| Compound | Symmetry | System | Functional | Result |
|---|---|---|---|---|
| NbRh | P2/m | - | r²SCAN | unit-cell parameter a 4.867 angstrom; b-axis length 2.835 angstrom; unit cell dimension c 7.032 angstrom; crystallographic density Dx 10.37 g cm⁻³; average nearest-neighbor distance 2.743 angstrom; average distance from Rh to its 12 nearest neighbors 2.808 angstrom |
| V3W3Ge2 | R32 | (10-10) surface, 9.8 Å film | HSE | work function Φ 4.23 eV |